Calculated properties

isolated Cu adatom on Co(0001) whose top layer contains Al at a fraction of 1/4
functional: RPBE
remark: not checked against measurements; the added element's arrangement is assumed
adatom migration barrier for hopping in the most favorable direction: 0.301 eV

clean Pt(111) surface, reaction MoCl5 → MoCl4* + Cl* at a full inhibitor layer of bis(dimethylamino)dimethylsilane (bound by SiMe2(NMe2)2 → SiC6H17N2* + ½ H2; 1.2 per nm²), less one molecule per cell,, 1.67 nm² cell, gas at 10 Pa
functional: transition-state theory on r2SCAN+rVV10
remark: not checked against measurements; with estimated vibrations
Arrhenius activation energy of the reaction from the adsorbed state at 400 °C: 0.18 eV
log10 of the frequency factor for reaction of the adsorbed molecule in s⁻¹ at 400 °C: 13.2
log10 of the surface reaction rate constant relative to the adsorbed state, k in s⁻¹, T = 400 °C: 11.9
decadic logarithm of the reverse reaction rate constant, k in s⁻¹, at 400 °C: 11.3
log₁₀ of the forward reaction rate per surface site (s⁻¹) at 400 °C, back reaction ignored: 4.1

clean Cu(111) surface, reaction PhSH → SPh* + H* (by S-H scission; PhSH = benzenethiol), 0.88 nm² cell
functional: RPBE//r2SCAN+rVV10
remark: r2SCAN+rVV10 missed its lab check on barriers
transition-state energy relative to the adsorbed state: 0.91 eV
ETS − E(separated reactants): 1.39 eV

Sr2Au6Ga3 [R-3c, No. 167], r2SCAN structure
functional: r2SCAN+SOC + Boltzmann transport with a constant mean free path
remark: the same calculation in r2SCAN missed its lab check
ordinary low-field Hall coefficient RH for B ∥ a at 295 K (negative for electrons): -12.4 ×10⁻¹⁰ m³/C
low-field ordinary Hall coeff. (295 K, B ∥ c, n-type negative): -2.41 ×10⁻¹⁰ m³/C
directional mean of the ordinary Hall coefficient for ωcτ ≪ 1 at 295 K (RH < 0 for electrons): -9.09 ×10⁻¹⁰ m³/C

α-aluminum(III) oxide [R-3c, No. 167], vacancy-C pair (V(O)–C(Al)), charge 0, spin 1/2, about C1 symmetry, nucleus: O with 3 Al at 1.76 to 1.84 Å, 2.75 Å from the atom with the most spin
functional: r2SCAN on HSE06 geometries
remark: this charge is never the stable one; in a test radical the isotropic part was over 25% off the all-electron value
¹⁷O isotropic hyperfine coupling constant: -11.4 MHz
anisotropic part b of the ¹⁷O hyperfine interaction (A∥ = a_iso + 2b): -3.51 MHz

methyl-functionalized amorphous SiO2 (model of SiOCH) with 2.8 Si-CH3/nm² and 1.4 OH/nm², reaction [CHO2]* + Ru(tmm)(CO)3 → [CHO2]Ru(tmm)(CO)2* + CO (Ru(tmm)(CO)3 = tricarbonyl(trimethylenemethane)ruthenium) at a full inhibitor layer of HCOOH (bound by HCOOH + OH* → CHO2* + H2O; 1.4 per nm²), less one molecule per cell,, 1.45 nm² cell, gas at 10 Pa
functional: transition-state theory on r2SCAN+rVV10
remark: not checked against measurements; from a constrained structure, not a true saddle; one patch of a glass that a learned potential made; the slab may have a lower form; with estimated vibrations
log10(r_net / s⁻¹) per site at 150 °C, competing reactions neglected: -18.3
log10(r_net / s⁻¹) per site at 250 °C, competing reactions neglected: -14.9
log10(r_net / s⁻¹) per site at 350 °C, competing reactions neglected: -12.6

wurtzite Al0.75Sc0.25N with Ca on 4.17% of the cation sites and Hf on 4.17% of the cation sites, stress-free, one quasi-random Al32Sc12Hf2Ca2N48 cell
functional: r2SCAN+rVV10
ε11^S (static, ⊥ c): 9.48
static dielectric constant along c at fixed strain: 12.87

Ti [P63/mmc], C migration by the interstitial mechanism
functional: r2SCAN
remark: this method missed its lab check on diffusivities
migration energy for three-dimensional diffusion excluding zero-point energy: 2.13 eV
ZPE-corrected migration barrier for 3D diffusion: 2.09 eV

single gas-phase pair of neutral Lu and Ir atoms, lowest electronic state found, spin-unrestricted
functional: scalar-relativistic r2SCAN
remark: spin-contaminated, so the true ground state's may differ
net number of unpaired electrons at 1.3 Å: 0.00
net number of unpaired electrons at 1.4 Å: 0.00

gas-phase reaction GaH2(nPr) → GaH2 + nPr
functional: a collision-limit estimate on CCSD(T)//PBE0-D3(BJ)
remark: not checked against measurements
log10 of an upper bound on the high-pressure rate constant in s⁻¹ at 200 °C: -15.1
log10 of an upper bound on the high-pressure rate constant in s⁻¹ at 300 °C: -9.2
log10 of an upper bound on the high-pressure rate constant in s⁻¹ at 400 °C: -5.1

amorphous HfO2 film surface carrying 6.7 fluorine atoms per nm², reaction Hf* + F* + SiBr4(g) → HfBr* + SiFBr3(g) at a top Hf atom (originally bonded to 5 F and 1 O), 1.19 nm² cell
functional: r2SCAN+rVV10
remark: not checked against measurements; one patch of a glass that a learned potential made; the surface is metastable, as it has a lower form
reaction energy of ligand uptake: -0.39 eV

amorphous In-Zn-O with In:Zn = 1:1, Zn atom (bonded to 4 O; 3.17 Å from the defect) (the higher in coupling of 2 such) at an O vacancy holding two H (charge +2; as one H on metal and a hydroxyl; the missing O was bonded to 3 In and 1 Zn; nearest metals Zn at 1.9 Å, In at 2.2 Å, In at 2.2 Å, In at 2.7 Å and Zn at 3.3 Å)
functional: r2SCAN
remark: such values missed their lab check; a learned potential made the glass; the structure isn't a minimum in HSE06
⁶⁷Zn NQCC (C_Q): -14.0 MHz
electric field gradient asymmetry parameter: 0.83

the gas-phase ion-pair formation e⁻ + GaMe(nPr) → Ga(nPr)⁺ + CH3⁻ + e⁻
functional: PBE0-D3(BJ)//ωB97X-D3(BJ)
remark: not checked against measurements
0 K thermochemical threshold energy: 8.73 eV

clean Ru(0001) surface, RuO4 adsorbed on a full inhibitor layer of methanesulfonic acid (bound by MeSO3H → CH3SO3* + ½ H2; 5.7 per nm²), less one molecule per cell,, 1.57 nm² cell
functional: transition-state theory on rev-vdW-DF2//r2SCAN+rVV10
remark: not checked against measurements; its electronic state is in doubt; with estimated vibrations
kB T² d ln k_des/dT for molecular desorption at 250 °C: 2.70 eV
decadic logarithm of the molecular desorption rate constant in s⁻¹ at 150 °C: -14.5
decadic logarithm of the molecular desorption rate constant in s⁻¹ at 250 °C: -8.3
decadic logarithm of the molecular desorption rate constant in s⁻¹ at 350 °C: -4.1

lone niobium adatom on suspended monolayer 1H-MoS2 with one oxygen dopant replacing an S atom of the upper face
functional: r2SCAN+rVV10
remark: not checked against measurements; a trap on the path costs more to leave; from below, a trap on the path costs more to leave; assumes that the spin changes freely
through-sheet diffusion barrier from above, starting at the landing site: 2.53 eV
energy barrier for penetration through the sheet from below, measured from the landing site: 1.91 eV

splitting of chemisorbed NH3 into adsorbed NH2 and a hydrogen adatom on Si-terminated MoSi2(112) with the tetragonal structure
functional: harmonic transition-state theory on rev-vdW-DF2
remark: this method missed its lab check on barriers
log10 k_fwd (s⁻¹) at 200 °C: 5.0
log10 k_fwd (s⁻¹) at 300 °C: 6.3
log10 k_fwd (s⁻¹) at 400 °C: 7.2
log10 of the reverse rate constant in s⁻¹ at 300 °C, per site at unit coverages: -0.1
log10 of the reaction probability per gas-surface collision at 300 °C: -1.7

gas-phase ion-pair formation e⁻ + MoO2(Me-amd) → MoO2⁻ + Me-amd⁺ (rearranged) + e⁻, Me-amd: N,N'-dimethylacetamidinato
functional: r2SCAN-D4//ωB97X-D3(BJ)
remark: not checked against measurements
0 K thermochemical threshold energy: 11.18 eV

gaseous LaOF⁻, doublet, anion of: fluorooxolanthanum
functional: ωB97X-D3(BJ)
remark: the ion may have a lower form
vibrational zero-point energy: 0.082 eV

electron-induced loss of a singly charged hydrogen cation from gas-phase P(O)H2 leaving neutral P(O)H and 2 free electrons
functional: PBE0-D3(BJ)//ωB97X-D3(BJ)
remark: not checked against measurements
0 K thermochemical threshold energy: 15.85 eV

MoOF2 on O-precovered Mo(110) (10.7 O/nm²), 1.12 nm² cell
functional: rev-vdW-DF2
remark: this method missed its lab check on clean surfaces; the layer rearranges into a higher form than its reference, and a lower one may exist; an adsorbed state may be short-lived; the layer has a lower arrangement that the search missed
adsorption energy (negative values indicate binding): -3.06 eV
shift in adsorption energy vs. the clean surface (positive if weaker): 1.39 eV

amorphous Ga2O3, O atom (bonded to 3 Ga; 3.72 Å from the defect) at an O vacancy holding one H (charge -1; as H on metal; the missing O was bonded to 3 Ga; nearest metals Ga at 1.7 Å, Ga at 1.9 Å, Ga at 2.2 Å, Ga at 2.7 Å and Ga at 3.2 Å)
functional: LAK on r2SCAN geometries
remark: such values missed their lab check; a learned potential made the glass; metals trap two of the electrons, and in HSE06 such forms are almost never as stable as charge +1
electric quadrupole coupling constant C_Q of the O-17 nucleus: 7.14 MHz

amorphous In-Ga-Zn-O (In:Ga:Zn = 2:1:3), O atom (neighbours Zn at 2.03 Å (which has 4 O), Zn at 2.09 Å (4 O), In at 2.20 Å (4 O), In at 2.20 Å (6 O); 4.89 Å from the defect) at an O vacancy holding one H (charge 0; as H on metal; the missing O was bonded to 2 In and 1 Zn; nearest metals Zn at 1.8 Å, In at 2.1 Å, In at 2.3 Å, In at 3.4 Å and Zn at 3.4 Å)
functional: HSE06 on r2SCAN geometries
remark: not checked against measurements; a learned potential made the glass; it may ionize in a larger cell; this form is never the stable one in HSE06
oxygen-17 isotropic hyperfine coupling (HFC): -60.5 MHz
principal value of A(¹⁷O) with the smallest magnitude: -49.8 MHz
¹⁷O hyperfine coupling Ayy (intermediate-magnitude principal value): -49.9 MHz
¹⁷O HFC tensor principal value of greatest magnitude: -81.8 MHz

gas-phase reaction GaEt3(PMe3) → GaEt3 + PMe3
functional: a collision-limit estimate on r2SCAN-D4//PBE0-D3(BJ)
remark: not checked against measurements
log10 of an upper bound on the high-pressure rate constant in s⁻¹ at 200 °C: 9.6
log10 of an upper bound on the high-pressure rate constant in s⁻¹ at 300 °C: 11.2
log10 of an upper bound on the high-pressure rate constant in s⁻¹ at 400 °C: 12.3

amorphous InGaZnO4 of low density (5.24 g/cm³), O atom (neighbours In at 2.12 Å (which has 4 O), In at 2.15 Å (5 O), Zn at 2.15 Å (4 O); 2.22 Å from the defect) at an O vacancy (charge +2; the missing O was bonded to 1 In, 1 Ga and 1 Zn; nearest metals In at 1.8 Å, Zn at 2.1 Å, Ga at 2.5 Å, Zn at 2.8 Å and Zn at 3.1 Å)
functional: r2SCAN
remark: not checked against measurements; a learned potential made the glass; includes a lasting rearrangement of the glass; without the cell's charged background, about 0.2 eV higher per unit of positive charge; with the core hole its sign may differ
initial-state chemical shift of the O 1s binding energy from its mean in the defect-free film: 0.68 eV
initial-state contribution to the O 1s binding energy shift, referenced to the same atom with no defect present: 0.91 eV

gaseous Mg(EtCp)⁺, singlet, cation of: (ethylcyclopentadienyl)magnesium
functional: ωB97X-D3(BJ)
vibrational zero-point energy: 3.846 eV

formation of [VO(O2)2(OH)]²⁻(aq) and H⁺(aq) from [VO(O2)2(H2O)]⁻(aq), ligand, in any protonation state: peroxide
functional: ωB97M-V/SMD//B3LYP-D4 with 12 explicit outer waters
remark: this method missed its lab check; the method's mean absolute error on like measurements is 1.6 log units
pK_a at 25 °C: 8.9
ΔrG⦵(25 °C): 50.5 kJ/mol

cubic diamond (carbon), B substitutional, charge -1, no free-carrier scattering
functional: HSE06 (partly with r2SCAN force constants) + T-matrix and Boltzmann transport
remark: the same calculation in r2SCAN missed its lab check on dopants that give free carriers
lattice thermal conductivity κL (300 K, 1e17 defects/cm³): 2620 W m-1 K-1
lattice thermal conductivity (LTC) with 1 × 10^18 defects/cm^3 at T = 300 K: 2610 W m-1 K-1
lattice thermal conductivity at 300 K for a defect concentration of 1 × 10¹⁹ cm⁻³: 2580 W m-1 K-1
κL at 300 K with 1 × 10²⁰ defects/cm³: 2290 W m-1 K-1
κ_lat(300 K) at a defect concentration of 1×10²¹ cm⁻³: 1440 W m-1 K-1

tetragonal (P42/nmc) ZrO2 doped with 6.25 at.% Ce (cation basis), clamped to the polar phase's (001) plane at -3% biaxial strain, in its own lowest orientation, one quasi-random Zr30Ce2O64 cell
functional: r2SCAN+rVV10
Born effective charge Z* of Ce (average): 5.43 e
Born effective charge Z* of Zr (average): 5.48 e
Born effective charge Z* of O (average): -2.74 e

iridium [Fm-3m, No. 225], substitutional Ta on the Ir site at the (111) intrinsic stacking fault
functional: r2SCAN
remark: this method missed its lab check
change in fault energy per 1% of sites, estimated for a dilute random solid solution: -26.4 mJ/m²

single gas-phase pair of neutral Kr and Cs atoms, lowest electronic state found, relative to the separate atoms
functional: scalar-relativistic PBE0
remark: not checked against measurements
potential energy of interaction with the atoms 0.7 Å apart: 987.3 eV
potential energy of interaction with the atoms 0.8 Å apart: 604.3 eV
potential energy of interaction with the atoms 0.9 Å apart: 388.6 eV
potential energy of interaction with the atoms 1 Å apart: 262.3 eV
potential energy of interaction with the atoms 1.1 Å apart: 183.1 eV
potential energy of interaction with the atoms 1.2 Å apart: 129.8 eV

carborundum [P63mc, No. 186], (4,2) single Shockley-type stacking fault on (0001), 6H polytype, Zhdanov numbers counted towards the Si face
functional: LDA on r2SCAN geometries
fault energy per unit area: 3.0 mJ/m²

Pca2₁ HfO2 with Ce on 6.25% of cation sites, the dopants filling neighbouring cation planes one after another along b, stress-free, Hf30Ce2O64 cell, uniform polarization reversal with the polar and spacer layers swapping roles
functional: r2SCAN+rVV10
mean anion shift relative to the cation sublattice: 0.563 Å
path-averaged dynamical charge of the anion: -1.94 e